First-principles data

Formula	Symmetry	Case	Method	Distance between the V-Al neighbours that the load stretches most (at 14% shear strain) [Å]	Distance between the V-Al neighbours that the load stretches most (at 15.8% shear strain) [Å]	Distance between the V-Al neighbours that the load stretches most (at 17.5% shear strain) [Å]
V2AlC	P63/mmc	MAX-phase structure, in shear on (0001) along [2-1-10], other stresses relaxed	r²SCAN	3.032	3.091	3.162